compound	space group	system	theory	density of electronic states g(E) within roughly 0.2 eV on either side of the Fermi level [states/eV per atom]	E(ε) − E(0) [meV per atom]	average in-plane stress (σ_xx + σ_yy)/2 (tensile > 0) [GPa]
Ga2Al2N3As	Cm, No. 8	ε_biax = +2% in the (010) plane	DFT-LDA	0.081	7.688	4.758